Relaxed structures from a DFT study of these cases:
- an O vacancy with added 2 H near the interface of amorphous SiO2 on β-Ga2O3(-201)
- an O vacancy near the interface of amorphous SiO2 on β-Ga2O3(-201)

They can include metastable forms and reference structures, such as a clean host or a free molecule. Learned potentials proposed many of the starting structures, and made any amorphous part.

A periodic cell (Ga60H2O155Si33), relaxed in r2SCAN:
250
Lattice="10.5862 0 0 0.3246 10.5813 0 0 0 27.0751" pbc="T T T"
Ga 4.099 6.875 0.299
Ga 8.002 0.619 0.387
Ga 10.27 2.912 0.641
Ga 1.761 4.793 0.684
O 3.517 5.197 0.829
O 9.791 1.131 0.853
O 5.828 7.202 0.897
O 8.054 9.42 0.908
O 1.438 3.051 1.102
O 8.955 6.543 1.052
O 2.075 0.349 1.208
Ga 6.379 8.864 1.328
O 10.765 8.896 1.279
O 6.95 1.666 1.425
O 3.037 8.029 1.387
O 4.127 2.408 1.475
O 6.302 4.499 1.458
O 5.143 10.141 1.524
O 9.078 3.876 1.582
O 0.84 6 1.696
Ga 4.563 4.12 2.21
Ga 0.16 0.102 2.286
Ga 5.324 1.24 2.345
Ga 7.449 3.264 2.318
Ga 6.595 6.128 2.324
Ga 9.037 8.487 2.287
Ga 2.481 2.122 2.394
Ga 1.48 7.574 2.431
Ga 3.531 9.635 2.413
Ga 9.697 5.481 2.538
O 7.206 8.015 2.981
O 0.8 1.551 3.313
O 1.714 9.344 3.333
O 9.533 10.078 3.274
O 2.983 3.708 3.391
O 5.081 5.708 3.376
O 10.043 7.305 3.42
O 3.493 0.77 3.45
O 5.789 2.898 3.462
O 7.957 5.32 3.455
O 6.372 0.119 3.646
O 8.537 2.299 3.669
O 0.136 4.4 3.736
O 4.543 8.566 3.677
O 2.324 6.567 3.795
Ga 8.039 0.626 4.184
Ga 10.236 2.703 4.206
Ga 1.848 4.847 4.227
Ga 4.053 6.897 4.264
Ga 6.203 9.062 4.264
Ga 1.549 9.447 5.228
Ga 3.411 0.958 5.29
Ga 5.603 3.096 5.27
Ga 7.788 5.224 5.301
Ga 9.944 7.342 5.289
O 5.091 1.423 5.872
O 7.286 3.559 5.891
O 9.475 5.669 5.889
O 1.037 7.796 5.86
O 3.225 9.862 5.855
O 0.045 0.06 6
O 6.593 6.425 6.015
O 8.728 8.534 5.985
O 7.883 0.732 6.066
O 2.254 2.162 6.064
O 10.089 2.833 6.078
O 4.448 4.289 6.059
O 1.687 4.946 6.094
O 3.866 7.057 6.109
O 6.026 9.175 6.088
Ga 9.398 10.064 7.039
Ga 6.105 0.377 7.108
Ga 0.675 1.591 7.07
Ga 8.298 2.473 7.122
Ga 2.895 3.704 7.078
Ga 10.507 4.572 7.114
Ga 5.069 5.806 7.096
Ga 2.092 6.694 7.086
Ga 7.22 7.92 7.091
Ga 4.25 8.81 7.12
O 9.492 1.227 8.117
O 1.119 3.331 8.136
O 3.298 5.442 8.108
O 0.556 6.101 8.136
O 5.473 7.559 8.102
O 2.695 8.227 8.115
O 7.622 9.681 8.076
O 4.877 10.37 8.122
O 6.747 1.877 8.192
O 8.956 3.982 8.165
O 10.402 8.952 8.242
O 1.683 0.503 8.279
O 3.929 2.661 8.326
O 6.107 4.75 8.342
O 8.27 6.816 8.287
Ga 3.358 0.995 8.843
Ga 1.496 9.413 8.833
Ga 9.949 7.281 8.857
Ga 5.595 3.099 8.979
Ga 7.789 5.162 8.953
Ga 7.529 9.73 9.921
Ga 9.336 1.361 10.004
Ga 0.993 3.416 10.007
Ga 3.161 5.531 9.957
Ga 5.356 7.642 9.971
O 7.084 8.024 10.41
O 9.204 10.223 10.421
O 4.834 5.982 10.52
O 0.456 1.762 10.556
O 2.672 3.883 10.586
O 3.209 1.163 10.671
O 9.841 7.312 10.72
O 4.269 8.912 10.675
O 1.332 9.423 10.672
O 5.521 3.243 10.846
O 7.656 5.212 10.83
O 2.065 6.774 10.753
O 10.396 4.579 10.86
O 8.18 2.466 10.953
O 6.162 0.076 11.147
Ga 2.691 8.41 11.619
Ga 0.52 6.163 11.682
Ga 8.041 7.008 11.72
Ga 10.213 9.165 11.683
Ga 4.609 10.563 11.724
Ga 1.488 0.73 11.885
Ga 8.85 4.012 11.891
Ga 5.803 4.981 11.855
Ga 6.571 1.955 12.013
Ga 3.651 2.848 11.955
O 10.461 0.119 12.634
O 6.389 6.581 12.649
O 8.627 8.64 12.586
O 3.025 10.026 12.621
O 4.835 1.55 12.717
O 0.712 7.827 12.839
O 2.034 2.299 12.87
O 4.249 4.464 12.863
O 1.48 5.119 12.945
O 9.059 5.798 12.953
O 3.567 7.381 13.012
Ga 7.188 9.758 13.027
O 7.628 0.84 13.187
O 9.773 2.973 13.226
O 6.956 3.633 13.167
Ga 9.368 1.192 13.627
Ga 3.122 5.69 13.604
Ga 0.894 3.504 13.665
H 3.664 7.909 13.834
Ga 6.143 7.828 14.05
Si 0.675 7.779 14.476
Si 8.671 6.148 14.565
Si 7.033 3.678 14.845
O 1.865 6.752 14.972
O 7.521 7.144 14.992
O 1.036 9.236 15.027
O 10.014 6.938 15.078
O 8.269 4.683 15.18
O 4.717 7.694 15.219
O 9.848 0.818 15.326
O 0.88 4.117 15.391
O 7.247 2.208 15.482
O 5.635 4.173 15.537
O 3.262 5.091 15.72
H 8.101 10.313 15.785
Si 1.623 5.415 15.935
Si 0.711 10.499 16.022
O 1.576 0.96 16.41
Si 7.503 0.973 16.507
O 3.521 2.675 16.489
Si 4.326 4.065 16.465
Si 4.729 8.152 16.753
O 3.73 9.416 17.019
O 6.238 8.578 17.195
O 1.011 5.935 17.302
Si 2.39 1.947 17.398
O 0.317 9.703 17.379
O 6.221 0.558 17.456
O 8.609 1.481 17.588
O 4.197 7.03 17.808
O 4.55 4.508 18.01
O 7.943 4.011 18.076
O 1.479 2.981 18.274
Si 6.438 9.746 18.301
O 3.19 1.077 18.493
O 9.088 6.271 18.483
Si 3.635 10.057 18.524
Si 10.702 6.234 18.624
Si 8.377 2.59 18.725
Si 4.862 5.921 18.772
O 6.462 6.137 18.79
Si 0.732 9.253 18.868
Si 7.851 5.355 18.984
O 0.532 7.681 19.147
O 2.284 9.517 19.22
O 7.748 9.451 19.205
O 5.074 9.723 19.214
O 9.76 2.736 19.549
O 7.094 2.177 19.625
Si 0.634 3.431 19.6
O 0.501 5.043 19.63
O 10.314 10.089 19.818
O 4.253 6.014 20.272
Si 8.828 9.761 20.372
O 7.933 4.9 20.541
O 1.292 3.084 21.021
Si 6.917 1.579 21.114
O 8.02 0.428 21.252
O 5.453 0.916 21.288
O 9.014 8.517 21.392
O 3.281 10.287 21.699
Si 7.29 4.387 21.945
Si 4.358 5.633 21.865
O 5.726 4.785 22.029
Si 4.081 0.846 22.133
O 3.474 2.319 22.076
O 7.291 2.775 22.13
O 3 4.815 22.245
Si 2.279 3.364 22.268
O 0.85 8.796 22.522
Si 9.8 8.663 22.808
Si 2.125 9.793 22.792
O 4.48 6.878 22.899
O 8.241 5.004 23.088
O 1.147 0.607 23.258
O 9.29 10.028 23.532
O 4.454 0.584 23.688
O 1.459 3.117 23.676
O 9.314 7.374 23.66
O 3.018 9.213 24.005
Si 8.238 6.237 24.131
O 6.698 6.649 24.269
Si 5.192 7.213 24.348
Si 0.927 1.741 24.365
O 5.51 8.805 24.542
Si 4.367 9.916 24.61
O 9.94 1.635 24.761
Si 9.001 0.283 24.91
O 8.685 5.759 25.597
O 4.254 6.754 25.569
O 7.68 0.772 25.671
O 1.701 1.42 25.771
O 9.911 9.74 25.946
O 4.08 10.433 26.12
O 10.774 7.245 26.3
O 1.786 9.373 26.33
Si 2.257 0.163 26.652
O 10.706 4.651 26.708
Si 0.351 8.79 26.699
Si 9.755 6.041 26.753

A periodic cell (Ga60H2O155Si33, charge +4), relaxed in r2SCAN:
250
Lattice="10.5862 0 0 0.3246 10.5813 0 0 0 27.0751" pbc="T T T"
Ga 4.163 6.794 0.303
Ga 8.048 0.579 0.356
Ga 10.333 2.882 0.604
Ga 1.818 4.762 0.673
O 9.824 1.111 0.85
O 3.561 5.162 0.931
O 5.879 7.159 0.911
O 8.118 9.389 0.918
O 9.034 6.534 1.077
O 2.104 0.345 1.211
O 1.471 3.049 1.171
Ga 6.436 8.831 1.246
O 10.828 8.868 1.273
O 7.026 1.628 1.432
O 3.108 7.989 1.377
O 4.177 2.39 1.48
O 6.369 4.488 1.479
O 5.203 10.11 1.478
O 9.17 3.835 1.618
O 0.918 5.95 1.736
Ga 4.628 4.09 2.219
Ga 0.214 0.086 2.252
Ga 5.381 1.209 2.292
Ga 7.516 3.237 2.282
Ga 6.659 6.117 2.339
Ga 9.098 8.447 2.266
Ga 3.585 9.613 2.348
Ga 2.538 2.1 2.401
Ga 1.541 7.557 2.394
Ga 9.771 5.454 2.527
O 7.26 7.996 2.986
O 0.854 1.512 3.34
O 1.782 9.319 3.312
O 9.597 10.048 3.274
O 3.555 0.736 3.433
O 5.854 2.877 3.447
O 5.17 5.684 3.438
O 10.116 7.291 3.43
O 3.063 3.66 3.46
O 8.042 5.332 3.468
O 6.395 0.132 3.666
O 8.563 2.313 3.717
O 4.569 8.588 3.698
O 0.17 4.425 3.816
O 2.362 6.587 3.835
Ga 8.09 0.607 4.113
Ga 10.289 2.697 4.149
Ga 1.912 4.845 4.182
Ga 4.106 6.902 4.221
Ga 6.253 9.05 4.214
Ga 3.516 0.933 5.247
Ga 5.685 3.085 5.225
Ga 1.647 9.425 5.168
Ga 7.885 5.221 5.279
Ga 10.046 7.313 5.265
O 5.159 1.441 5.918
O 7.337 3.59 5.935
O 1.102 7.821 5.922
O 3.28 9.876 5.902
O 0.155 0.027 5.995
O 7.97 0.695 6.038
O 9.53 5.692 5.997
O 2.363 2.13 6.075
O 10.172 2.833 6.072
O 4.556 4.268 6.089
O 1.778 4.954 6.103
O 6.72 6.407 6.087
O 3.961 7.069 6.111
O 8.85 8.486 6.051
O 6.118 9.166 6.082
Ga 0.785 1.559 6.987
Ga 8.405 2.454 7.01
Ga 2.984 3.687 7.012
Ga 5.166 5.808 7.039
Ga 2.187 6.703 7.047
Ga 9.507 10.037 6.974
Ga 6.209 0.344 7.063
Ga 10.616 4.56 7.093
Ga 7.313 7.937 7.083
Ga 4.337 8.815 7.089
O 9.6 1.214 8.031
O 1.215 3.338 8.125
O 3.415 5.47 8.095
O 5.573 7.574 8.125
O 7.714 9.667 8.115
O 4.958 10.368 8.134
O 6.903 1.845 8.166
O 9.044 3.94 8.23
O 0.676 6.105 8.198
O 2.811 8.195 8.184
O 10.475 9.018 8.331
O 1.722 0.541 8.35
O 3.974 2.696 8.36
O 6.135 4.785 8.42
O 8.301 6.886 8.442
Ga 3.434 1.006 8.795
Ga 5.703 3.041 8.824
Ga 10.04 7.308 8.785
Ga 1.614 9.412 8.818
Ga 7.857 5.168 8.857
Ga 9.482 1.395 9.815
Ga 3.357 5.556 9.876
Ga 5.463 7.717 9.932
Ga 7.597 9.852 9.937
Ga 1.101 3.492 9.951
O 9.272 10.355 10.532
O 0.481 1.888 10.636
O 2.75 3.992 10.634
O 3.226 1.234 10.675
O 5.683 3.151 10.723
O 4.976 6.079 10.674
O 9.941 7.432 10.724
O 7.09 8.189 10.659
O 4.394 8.961 10.722
O 1.483 9.415 10.714
O 6.127 0.359 10.844
O 10.51 4.726 10.758
O 7.67 5.307 10.883
O 8.433 2.426 11.115
O 2.375 6.711 11.079
Ga 4.407 0.057 11.623
Ga 5.948 4.746 11.656
Ga 0.568 6.252 11.708
Ga 8.241 7.186 11.66
Ga 2.878 8.531 11.746
Ga 10.388 9.253 11.663
Ga 9.02 4.178 11.765
Ga 1.629 0.806 11.9
Ga 6.557 1.874 11.939
Ga 3.687 2.834 11.946
O 10.571 0.241 12.681
O 4.877 1.566 12.74
Ga 9.36 1.566 12.651
O 4.38 4.48 12.73
Ga 3.178 5.819 12.723
O 8.82 8.763 12.724
O 3.174 10.129 12.674
O 9.178 5.838 12.848
O 2.094 2.387 12.902
O 0.721 7.864 12.875
O 1.492 5.23 13.017
O 6.876 3.684 13.148
O 3.916 7.454 13.105
O 7.716 0.968 13.198
O 9.85 3.218 13.209
O 7.016 6.87 13.486
Ga 1.003 3.592 13.756
Ga 8.123 9.905 13.922
Ga 5.461 7.724 14.005
Si 8.375 6.219 14.249
O 6.28 9.423 14.215
Si 0.343 7.849 14.485
H 5.732 10.151 14.556
Si 6.804 3.753 14.822
O 9.405 7.287 14.922
O 0.546 9.377 14.926
O 7.821 5.018 15.158
O 1.412 6.899 15.184
O 0.778 4.197 15.439
O 7.359 2.384 15.494
O 5.341 4.007 15.507
O 8.81 0.119 15.594
H 4.023 6.392 15.63
O 4.798 7.096 15.633
O 3.117 5.318 15.971
Si 1.445 5.522 16.043
Si 10.796 10.392 16.128
O 0.81 1.152 16.224
O 3.017 2.8 16.288
Si 7.814 1.193 16.471
Si 4.039 4.033 16.498
O 3.708 9.173 16.934
O 6.565 0.339 17.027
Si 4.733 7.933 17.078
Si 1.899 1.996 17.185
O 6.256 8.437 17.228
O 0.755 5.865 17.428
O 10.874 9.52 17.453
O 8.821 1.634 17.622
O 2.868 0.986 17.956
O 4.417 4.345 18.042
O 8.111 4.039 18.233
O 4.126 6.938 18.164
Si 6.548 9.758 18.157
O 1.198 2.94 18.285
Si 3.572 10.073 18.32
O 6.382 5.954 18.773
Si 10.62 6.216 18.838
O 9.004 6.379 18.783
Si 8.451 2.606 18.889
Si 4.803 5.674 18.946
O 5.108 10.026 18.892
Si 0.76 9.189 18.992
O 7.788 9.462 19.12
Si 7.818 5.345 19.165
O 2.334 9.511 19.182
O 0.614 7.628 19.316
O 7.095 2.035 19.55
Si 0.592 3.383 19.754
O 0.413 4.989 19.8
O 10.308 10.082 19.849
O 9.726 2.658 19.86
O 4.283 5.697 20.449
Si 8.812 9.697 20.388
O 7.758 4.87 20.695
O 1.485 2.995 21.01
O 5.294 0.994 21.143
Si 6.823 1.497 21.078
O 7.858 0.289 21.263
O 9.032 8.424 21.346
O 3.208 10.294 21.711
O 7.27 2.648 22.099
Si 7.226 4.262 22.117
Si 4.34 5.489 22.087
Si 4.063 0.778 22.178
O 5.668 4.608 22.339
Si 2.255 3.29 22.418
O 3.445 2.225 22.457
O 2.949 4.747 22.46
O 0.85 8.742 22.513
Si 9.806 8.549 22.788
Si 2.113 9.74 22.838
O 4.5 6.827 22.981
O 8.238 4.827 23.224
O 1.126 0.514 23.388
O 9.228 9.882 23.515
O 4.701 0.277 23.569
O 9.368 7.221 23.595
O 1.251 3.078 23.691
O 3.062 9.139 23.997
Si 8.269 6.15 24.158
O 6.754 6.651 24.246
Si 0.78 1.698 24.402
Si 5.219 7.099 24.449
Si 4.395 9.84 24.641
O 9.785 1.555 24.709
Si 8.922 0.161 24.879
O 5.436 8.658 24.891
O 8.704 5.751 25.65
O 4.305 6.464 25.609
O 7.6 0.604 25.67
O 1.501 1.475 25.865
O 9.934 9.686 25.931
O 3.7 0.039 26.018
O 0.264 7.21 26.31
O 1.828 9.382 26.327
Si 2.22 0.221 26.63
O 0.173 4.626 26.717
Si 0.401 8.767 26.68
Si 9.813 6.025 26.758

A periodic cell (Ga60H2O155Si33, charge +4), relaxed in r2SCAN:
250
Lattice="10.5862 0 0 0.3246 10.5813 0 0 0 27.0751" pbc="T T T"
Ga 4.152 6.829 0.302
Ga 8.045 0.599 0.364
Ga 10.323 2.897 0.619
Ga 1.809 4.775 0.676
O 9.825 1.123 0.855
O 3.558 5.181 0.901
O 5.872 7.178 0.916
O 8.109 9.408 0.928
O 1.475 3.05 1.149
O 9.009 6.524 1.076
O 2.101 0.333 1.229
Ga 6.43 8.847 1.271
O 10.81 8.867 1.29
O 3.106 8.001 1.404
O 7.022 1.64 1.452
O 4.173 2.404 1.489
O 6.358 4.501 1.486
O 5.2 10.122 1.524
O 9.167 3.84 1.647
O 0.912 5.962 1.744
Ga 4.614 4.112 2.218
Ga 0.212 0.099 2.26
Ga 5.373 1.228 2.315
Ga 7.503 3.255 2.301
Ga 6.648 6.132 2.342
Ga 9.087 8.474 2.287
Ga 2.53 2.117 2.403
Ga 1.536 7.566 2.408
Ga 3.578 9.624 2.381
Ga 9.762 5.474 2.536
O 7.25 8.017 2.998
O 0.842 1.538 3.337
O 1.769 9.332 3.326
O 9.589 10.073 3.284
O 3.54 0.758 3.449
O 3.048 3.688 3.449
O 5.157 5.702 3.441
O 10.101 7.305 3.44
O 5.839 2.897 3.465
O 8.026 5.348 3.477
O 6.383 0.151 3.689
O 8.547 2.337 3.737
O 4.557 8.599 3.731
O 0.165 4.451 3.83
O 2.353 6.603 3.854
Ga 8.078 0.629 4.121
Ga 10.277 2.724 4.146
Ga 1.908 4.862 4.209
Ga 6.242 9.068 4.233
Ga 4.098 6.91 4.25
Ga 5.662 3.11 5.245
Ga 1.637 9.431 5.181
Ga 3.499 0.959 5.262
Ga 7.86 5.244 5.288
Ga 10.036 7.327 5.279
O 5.143 1.462 5.936
O 1.09 7.832 5.943
O 3.265 9.9 5.913
O 0.142 0.04 5.997
O 7.946 0.719 6.047
O 7.316 3.614 5.951
O 9.508 5.708 6.003
O 8.822 8.504 6.042
O 2.352 2.171 6.07
O 10.158 2.86 6.072
O 4.537 4.288 6.124
O 1.778 4.976 6.128
O 6.693 6.418 6.109
O 3.943 7.078 6.141
O 6.098 9.183 6.099
Ga 0.773 1.59 6.963
Ga 8.385 2.476 7.014
Ga 9.477 10.058 6.961
Ga 6.187 0.367 7.083
Ga 2.971 3.71 7.059
Ga 10.604 4.584 7.099
Ga 5.139 5.823 7.089
Ga 2.182 6.713 7.094
Ga 7.295 7.952 7.091
Ga 4.324 8.833 7.099
O 9.587 1.231 8.011
O 1.208 3.358 8.13
O 5.564 7.586 8.143
O 7.688 9.691 8.125
O 6.886 1.869 8.196
O 9.038 3.952 8.245
O 3.409 5.493 8.185
O 0.645 6.122 8.189
O 2.787 8.248 8.18
O 4.942 10.378 8.152
O 1.705 0.592 8.33
O 10.424 9.038 8.32
O 3.964 2.695 8.388
O 6.12 4.798 8.457
O 8.284 6.901 8.451
Ga 1.561 9.465 8.736
Ga 3.418 1.008 8.821
Ga 10.027 7.322 8.799
Ga 5.682 3.059 8.875
Ga 7.846 5.181 8.859
Ga 9.452 1.436 9.781
Ga 5.514 7.702 9.948
Ga 7.567 9.894 9.946
Ga 1.13 3.487 9.955
Ga 3.364 5.584 10.005
O 9.241 10.405 10.54
O 0.444 1.907 10.643
O 1.431 9.523 10.64
O 3.185 1.189 10.7
O 2.771 3.966 10.655
O 9.959 7.444 10.725
O 7.122 8.218 10.676
O 5.633 3.199 10.781
O 10.576 4.744 10.778
O 5 6.118 10.756
O 4.443 8.938 10.753
O 6.087 0.385 10.867
O 7.68 5.327 10.889
O 2.291 6.84 10.886
O 8.405 2.466 11.061
Ga 2.806 8.525 11.503
Ga 8.277 7.175 11.642
Ga 10.366 9.258 11.622
Ga 4.378 0.049 11.672
Ga 9.045 4.197 11.708
Ga 5.928 4.79 11.729
Ga 0.704 6.249 11.7
Ga 1.608 0.774 11.88
Ga 6.508 1.901 11.966
Ga 3.652 2.888 12
Ga 9.348 1.563 12.548
O 3.118 10 12.648
O 10.55 0.23 12.674
O 8.853 8.755 12.742
O 4.819 1.581 12.762
O 4.364 4.536 12.841
O 9.238 5.805 12.845
O 0.736 7.856 12.849
O 2.061 2.355 12.922
O 1.603 5.204 13.028
O 7.717 0.99 13.162
O 9.809 3.206 13.159
O 6.854 3.666 13.152
O 7.067 6.809 13.398
O 3.876 7.451 13.362
Ga 0.936 3.578 13.707
Ga 3.236 5.648 13.719
H 3.358 8.069 13.918
Ga 8.19 9.944 13.908
Si 8.41 6.159 14.219
Ga 5.671 7.699 14.158
O 6.379 9.438 14.28
Si 0.302 7.846 14.434
Si 6.802 3.723 14.818
O 9.402 7.249 14.919
O 0.533 9.362 14.894
H 5.936 10.014 14.929
O 7.806 4.998 15.146
O 1.399 6.896 15.132
O 0.611 4.22 15.378
O 7.369 2.363 15.49
O 5.324 3.933 15.486
O 8.806 0.103 15.575
O 3.033 5.21 15.64
O 5.032 6.99 15.638
Si 1.355 5.496 15.975
Si 10.781 10.366 16.108
O 0.779 1.128 16.21
O 2.941 2.799 16.257
Si 3.988 4.021 16.405
Si 7.801 1.163 16.462
O 3.855 9.145 16.812
O 6.549 0.297 16.987
Si 4.842 7.848 16.99
Si 1.879 1.947 17.175
O 6.343 8.386 17.312
O 0.82 5.849 17.411
O 10.862 9.466 17.412
O 8.794 1.571 17.634
O 2.875 0.916 17.869
O 4.255 4.417 17.939
O 4.124 6.981 18.129
O 8.085 3.983 18.181
Si 6.574 9.743 18.176
Si 3.626 10.005 18.214
O 1.18 2.863 18.297
O 6.338 5.861 18.708
O 8.981 6.332 18.677
Si 10.597 6.184 18.794
Si 8.406 2.566 18.878
Si 4.744 5.688 18.889
Si 0.797 9.139 18.94
O 5.124 10.031 18.872
Si 7.794 5.302 19.095
O 2.386 9.408 19.055
O 7.835 9.537 19.138
O 0.583 7.591 19.289
O 7.043 2.022 19.552
Si 0.542 3.344 19.741
O 0.364 4.95 19.744
O 9.678 2.626 19.848
O 10.401 10.064 19.823
O 4.241 5.696 20.396
Si 8.896 9.737 20.379
O 7.776 4.86 20.637
O 1.393 3.002 21.03
Si 6.868 1.472 21.096
O 8.029 0.376 21.245
O 5.405 0.815 21.227
O 9.058 8.46 21.343
O 3.249 10.218 21.707
Si 4.333 5.495 22.036
O 7.255 2.663 22.092
Si 7.233 4.277 22.069
Si 4.074 0.746 22.154
O 3.489 2.233 22.184
O 5.678 4.639 22.265
Si 2.283 3.269 22.363
O 2.959 4.733 22.424
O 0.861 8.713 22.528
Si 9.812 8.56 22.798
Si 2.133 9.704 22.836
O 4.483 6.827 22.94
O 8.247 4.848 23.171
O 1.154 0.503 23.334
O 9.257 9.902 23.529
O 9.336 7.242 23.597
O 4.548 0.43 23.66
O 1.383 3.03 23.704
O 3.055 9.126 24.028
Si 8.254 6.145 24.142
O 6.725 6.597 24.241
Si 0.862 1.66 24.396
Si 5.214 7.131 24.395
Si 4.391 9.843 24.648
O 9.868 1.552 24.728
O 5.51 8.708 24.704
Si 8.961 0.184 24.892
O 8.693 5.733 25.631
O 4.285 6.598 25.594
O 7.641 0.66 25.668
O 1.605 1.406 25.836
O 9.93 9.693 25.951
O 4.07 10.476 26.11
O 0.231 7.205 26.314
O 1.82 9.341 26.354
Si 2.251 0.157 26.658
O 0.153 4.627 26.729
Si 0.382 8.755 26.698
Si 9.783 6.018 26.756
